{"formula": "Au2In6Sn", "sg": "P-3m1", "case": "(10-10) surface, 4.0 Å film", "xc": "r²SCAN", "average nearest-neighbor distance [Å]": 2.779, "distance between the top and bottom atomic planes of the slab [Å]": 3.633, "shortest interatomic distance [Å]": 2.716}